Computed values

Formula; Symmetry; System; Method; Remark; ω_max(Γ) [cm⁻¹]
V3W5; Im-3m, #229; +1.5% biaxial strain in the (110) plane; PET-OMat-S (machine-learned potential); without LO-TO splitting; 289
MgPtSn; F-43m, #216; -; LDA; without LO-TO splitting; 247
Ca2AgSn; Fm-3m, #225; -; PBEsol; without LO-TO splitting; 188
Rb2BiIO6; Fm-3m, #225; -; MACE-MPA-0 (machine-learned potential); without LO-TO splitting; 608
Cs2SeI4; I4/mmm, #139; +3% biaxial strain in the (001) plane, other dimensions held; r²SCAN; without LO-TO splitting; 136
TaNbCo3Cu; R3m, #160; +3% biaxial strain in the (0001) plane, other dimensions held; PBEsol; without LO-TO splitting; 361
KAgF2; P6_3/mmc, #194; +1.5% biaxial strain in the (11-20) plane; PBEsol; without LO-TO splitting; 335
SrAg2In; F-43m, #216; -; PBEsol; without LO-TO splitting; 159